Computed values

## β-gallium(III) oxide, N_O defect, charge 0, spin 1/2, on the O site with 3 Ga at a mean 1.87 Å, about Cs symmetry, nucleus: Ga with 6 O at 1.94 to 2.09 Å, 3.47 Å from the atom with the most spin
r2SCAN on HSE06 geometries results
⁶⁹Ga quadrupolar coupling constant CQ: 9.93 MHz
Voronoi spin population of the atom: -0.001 electrons

## elimination of a neutral Ag atom from gaseous Ag(PF3)⁻ to form PF3⁻
ωB97M-V//ωB97X-D3(BJ) results
remark: not checked against measurements
ΔE_diss(0 K): 1.78 eV

## Sn substituting for one Ir atom at a depth of 0.3 Å in Al/Ir-terminated IrAl(110)
RPBE on rescaled rev-vdW-DF2 geometries results
remark: the same calculation in rev-vdW-DF2 missed its lab check on pure metals
substitution energy referenced to solid α-Sn and solid Ir: 0.80 eV
segregation energy E_seg with respect to the same type of site at a depth of 4.4 Å (negative if this site is favoured): -3.20 eV

## tetragonal HfO2:Ti (P42/nmc, Ti at 6.25% of cations), in-plane lattice fixed to the polar phase's (111) plane at +1% biaxial strain, most stable orientation of this phase, one Hf30Ti2O64 special quasirandom structure
DFT (LDA) results
remark: the same calculation in r2SCAN+rVV10 missed its lab check; the tetragonal cell is distorted, and is tetragonal only on average
orientationally averaged static dielectric constant, clamped cell: 46.1
out-of-plane static permittivity at fixed strain, fourfold axis about 55° from the film normal: 42.9
lowest eigenvalue of the clamped static dielectric tensor: 19.5
middle eigenvalue of the static dielectric tensor at fixed strain: 55.4
ε_max^S (static, largest principal value): 63.3

## O⁻ + OsO⁺ ion-pair channel of gas-phase OsO2 under electron impact
r2SCAN-D4//ωB97X-D3(BJ) results
remark: not checked against measurements; a ground state's spin is unsure
thermochemical threshold Eth(0 K): 14.17 eV

## OH-covered a-SiO2 with 4.1 OH sites per nm², reaction O-H* + SiH3(NiPr2) → O-SiH2(NiPr2)* + H2 (first ligand exchange), calculated in a cell of 1.45 square nanometers
HSE06-D3(BJ)//r2SCAN+rVV10 results
remark: r2SCAN+rVV10 missed its lab check on barriers; one patch of a glass that a learned potential made
reaction barrier with respect to the adsorbed initial state: 1.45 eV
transition-state energy relative to the separated reactants: 0.49 eV
reverse activation barrier Ea,r with respect to the adsorbed products: 1.93 eV

## adsorbate-free Mo (110) facet, C atom (in C2H6Ga; bonded to 3 H and Ga, and to Mo of the surface) of the adsorbed product of the step GaMe3 → GaMe2* + Me*, adsorbate coverage of 0.89 per nm²
r2SCAN ΔSCF on r2SCAN+rVV10 geometries results
remark: its lab check passed, but had no case like this; the product may have lower forms
Fermi-referenced C 1s XPS binding energy calibrated to a single measured peak: 283.43 eV

## Si_3≡Si• defect near the interface of SiO2 on Si-strained Si0.75Ge0.25(001), 0.8 Å into the Si0.75Ge0.25 from interface 2, total charge 0, reaction: Si• + NH3 → Si-NH2 + H
LC-ωPBE + transition-state theory with a kT/h prefactor results
remark: one path at one site in one model; the bonds that change differ from those named; the released atom ends up bonded, not free; not checked against measurements
log10 of the ZPE-corrected forward rate constant in s⁻¹ at 125 °C: -4.9
log10 of the ZPE-corrected forward rate constant in s⁻¹ at 400 °C: 2.6